Computed values

compound & symmetry & system & method & remark & result \\
\hline
4H-SiC & P63mc & P on C's site next to interstitial O, in its lowest form at each charge & DD-r2SCAN & not checked against measurements & lowest eigenvalue of the elastic dipole tensor in charge state -1, with the Fermi level at the VBM (positive for lattice expansion) 29.5 eV; middle principal elastic dipole moment at charge -1, Fermi level at VBM (sign convention: positive expands the crystal) 31.0 eV; largest principal value of the elastic dipole tensor in charge state -1 with the Fermi level at the VBM (positive for lattice expansion) 36.3 eV \\
monoclinic HfO2 & No. 14 & fluorine at the oxygen position, lowest-energy structure taken separately for each charge & r²SCAN & not checked against measurements & lowest eigenvalue of the elastic dipole tensor in charge state +1, with the Fermi level at the VBM (positive for lattice expansion) -3.2 eV; middle principal elastic dipole moment at charge +1, Fermi level at VBM (sign convention: positive expands the crystal) 1.1 eV; largest principal value of the elastic dipole tensor in charge state +1 with the Fermi level at the VBM (positive for lattice expansion) 2.9 eV \\